Calculated properties

AuBe5-type ZrNi5 [F-43m] was studied in r2SCAN, where its longitudinal acoustic velocity (v_L) equals 6.13 km s⁻¹, its transverse acoustic velocity equals 3.35 km s⁻¹ and its Debye temperature (Θ_D) equals 482 K. Experiment gives ZrNi5 (F-43m) a Debye temperature of 485 K (AuBe5 type).
Within PBEsol, palladosilicide (Pd2Si) is found to have a longitudinal acoustic velocity (v_L) of 5.40 km s⁻¹, a transverse acoustic velocity of 2.45 km s⁻¹ and a Debye temperature (Θ_D) of 333 K. When it is measured, the Debye temperature is 337 K (calorimetric, low-temperature specific heat).